Simulation summary

| crystal | symmetry | case | functional | remark | result | experiment |
|---|---|---|---|---|---|---|
| WSnTe4 | P3m1 | - | optB88-vdW | - | DOS within ~0.2 eV of EF 0.651 states/eV per atom | - |
| BaCaCr2O6 | P4/mmm | -2% biaxial strain in the (001) plane | DFT (PBEsol) | not the ground state | DOS within ~0.2 eV of EF 0.688 states/eV per atom; spin polarization ratio near the Fermi energy 79.38 %; mean in-plane stress σ∥ (positive = tensile) -4.377 GPa | - |
| Nb2Si3C4Ge | R3m | - | DFT (LDA) | - | DOS within ~0.2 eV of EF 0.510 states/eV per atom | - |
| WReO6 | P4/mmm | +1.5% biaxial strain in the (001) plane, other dimensions held | DFT (PBEsol) | - | DOS within ~0.2 eV of EF 0.174 states/eV per atom | - |
| Pt2Ni2GeSi3 | Pm | +2% uniaxial strain along [100] | DFT (PBEsol) | - | DOS within ~0.2 eV of EF 0.257 states/eV per atom; strain energy Es 2.973 meV atom⁻¹; stress along the uniaxial loading direction (positive for tension) 3.507 GPa | - |
| TlAuBi2 | P4/mmm | - | SCAN | - | DOS within ~0.2 eV of EF 0.479 states/eV per atom | - |
| TaVF | Cm | +3% biaxial strain in the (001) plane | DFT (r2SCAN) | - | DOS within ~0.2 eV of EF 0.603 states/eV per atom; ⟨vF⟩ 3.498 10⁵ m/s | - |
| B2 CoAl | Pm-3m | on the lattice of CoFe | SCAN | - | DOS within ~0.2 eV of EF 0.384 states/eV per atom; ⟨vF⟩ 3.357 10⁵ m/s; maximum atom-resolved spin moment 0.153 Bohr magnetons | - |
| Ta2CSi | Pmm2 | on the lattice of Hf2CSi | DFT (LDA) | - | DOS within ~0.2 eV of EF 0.634 states/eV per atom; ⟨vF⟩ 2.749 10⁵ m/s | - |
| rhombohedral BiFeO3 | R3c | - | DFT (PBEsol) | not the ground state | DOS within ~0.2 eV of EF 0.592 states/eV per atom; spin polarization ratio near the Fermi energy -56.31 %; maximum atom-resolved spin moment 3.297 Bohr magnetons | ordered moment = 3.7 μB (perovskite, for Fe, neutron diffraction) |
| Re2AgAl | P4/mmm | - | r²SCAN+rVV10 | - | DOS within ~0.2 eV of EF 0.898 states/eV per atom; ⟨vF⟩ 4.226 10⁵ m/s | - |
| OsNBr | P-6m2 | - | DFT (r2SCAN) | - | DOS within ~0.2 eV of EF 0.808 states/eV per atom | - |
| CuGaAl | Fmmm | +3% biaxial strain in the (001) plane | DFT (PBEsol) | - | DOS within ~0.2 eV of EF 0.352 states/eV per atom; strain energy Es 13.40 meV atom⁻¹; mean in-plane stress σ∥ (positive = tensile) 4.157 GPa | - |
| CuSe | F-43m | - | WC | - | DOS within ~0.2 eV of EF 0.783 states/eV per atom; ⟨vF⟩ 5.435 10⁵ m/s | - |
| ordered Ta0.4Nb0.6N | P-6m2 | -1.2% biaxial strain in the (0001) plane | DFT (PBE) | - | DOS within ~0.2 eV of EF 0.075 states/eV per atom | - |
| VMoS2Se2 | P-6m2 | at 4.5 GPa | DFT (LDA) | - | DOS within ~0.2 eV of EF 0.540 states/eV per atom; maximum atom-resolved spin moment 0.000 Bohr magnetons; spin polarization ratio near the Fermi energy -6.34 % | - |
| ScNi2 | Fd-3m | -0.5% biaxial strain in the (001) plane | DFT (PBEsol) | - | DOS within ~0.2 eV of EF 0.709 states/eV per atom; strain energy Es 0.475 meV atom⁻¹; mean in-plane stress σ∥ (positive = tensile) -1.079 GPa | - |
| PtAs2 | Pnnm | on the lattice of NiAs2 | DFT (PBE) | - | DOS within ~0.2 eV of EF 0.109 states/eV per atom | - |
| Sc2AgTiN4 | P-6m2 | -1% biaxial strain in the (0001) plane | SCAN | - | DOS within ~0.2 eV of EF 0.139 states/eV per atom | - |
| TaWMo2N4 | P3m1 | -1.5% uniaxial strain along [0001], other dimensions held | DFT (PBE) | - | DOS within ~0.2 eV of EF 0.342 states/eV per atom | - |
| NbWS2Se2 | - | sheet, +1.5% biaxial strain in its plane | DFT (PBE) | - | DOS within ~0.2 eV of EF 0.488 states/eV per atom; strain energy Es 5.348 meV atom⁻¹; average in-plane stress σ2D (+ tensile, − compressive) 1.983 N/m | - |
| Ag3Sb | Pmm2 | - | DFT (r2SCAN) | - | DOS within ~0.2 eV of EF 0.283 states/eV per atom; ⟨vF⟩ 9.389 10⁵ m/s | - |
| Fe5CoPtNi | P4/mmm | -1.6% uniaxial strain along [010] | DFT (PBEsol) | - | DOS within ~0.2 eV of EF 1.001 states/eV per atom; spin polarization ratio near the Fermi energy -39.29 %; maximum atom-resolved spin moment 2.599 Bohr magnetons; strain energy Es 0.477 meV atom⁻¹; stress along the uniaxial loading direction (positive for tension) -0.744 GPa | - |
| TiNbN2 | P4/mmm | +1% uniaxial strain along [001] | DFT (PBEsol) | - | DOS within ~0.2 eV of EF 0.436 states/eV per atom; ⟨vF⟩ 8.350 10⁵ m/s; strain energy Es 1.830 meV atom⁻¹; stress along the uniaxial loading direction (positive for tension) 6.553 GPa | - |